Calculated properties

* Sn₃Se₃S₂O, atomically thin sheet: r2SCAN+D3(BJ) alloy formation energy referenced to the corresponding Sn₃Se₄S₂ and Sn₃S₂O₄ sheets 52.33 meV per atom
* Sn₃SeS₂O₃, atomically thin sheet: PET-OMat-S (machine-learned potential) alloy formation energy referenced to the corresponding Sn₃Se₄S₂ and Sn₃S₂O₄ sheets 36.84 meV per atom